DFT results

With r2SCAN, we obtain for monoclinic Sr2PO3N (C2/m) an E_f of -2.58 eV atom⁻¹. With r2SCAN, we obtain for otavite (cadmium carbonate) (R-3c) an E_f of -1.50 eV atom⁻¹. As measured, it has a formation enthalpy of -761 kJ/mol, or -1.5775 eV/atom (298 K). Calculations on ErLuCl6 (C2/c) with r²SCAN+rVV10 yield an E_f of -2.64 eV atom⁻¹. With r2SCAN, we obtain for orthorhombic Ni2Ge (dinickel germanide) (Pnma) an E_f of -0.26 eV atom⁻¹. In the lab, it shows a formation enthalpy of -26.3 kcal/mol (298 K).